DFT results

MgHg2Zn3Te6 (P3m1, #156) by DFT-PBEsol => volume 31 Å³/atom
Lu2SiSe (R-3m, #166) by DFT-PBEsol => enthalpy of formation -1.2 eV/atom
Mo3As2P (P-62c, #190) by PET-OMat-S (machine-learned potential) => K0 191 GPa
CaNi2Cd (R-3m, #166) by r2SCAN+rVV10 => volume 19 Å³/atom